First-principles data

| Compound | Symmetry | System | Theory | Remark | Result |
|---|---|---|---|---|---|
| TaW2Mo | P4mm | (110) surface, 4.5 Å film | PBEsol | - | mean density of states in a window of roughly ±0.2 eV centred on EF 1.183 states/eV per atom |
| (100)-oriented PtAg2 surface | P2/m | 20.8 Å film | PBEsol | - | mean density of states in a window of roughly ±0.2 eV centred on EF 0.419 states/eV per atom |
| (101)-oriented Ti5Co4Cu surface | P4/mmm | 11.5 Å film | r2SCAN+rVV10 | doubtful | mean density of states in a window of roughly ±0.2 eV centred on EF 0.656 states/eV per atom; DOS spin polarization near EF 32.06 %; maximum site-projected spin moment 1.427 μ_B |
| RuNi2Al3 | P4/mmm | (101) surface, 11.2 Å film | LDA | - | mean density of states in a window of roughly ±0.2 eV centred on EF 0.567 states/eV per atom |
| HfZrCS | R3m | - | r²SCAN | - | mean density of states in a window of roughly ±0.2 eV centred on EF 0.095 states/eV per atom |
| La2PtSn2 | C2/m | (010) surface, 4.6 Å film | HSE06 | - | mean density of states in a window of roughly ±0.2 eV centred on EF 0.486 states/eV per atom |
| Mg4SnSb | P4/mmm | (101) surface, 3.9 Å film | LDA | - | mean density of states in a window of roughly ±0.2 eV centred on EF 0.432 states/eV per atom |
| PdAuIn2 | Fm-3m | (110) surface, 4.7 Å film | rev-vdW-DF2 | doubtful | mean density of states in a window of roughly ±0.2 eV centred on EF 0.397 states/eV per atom |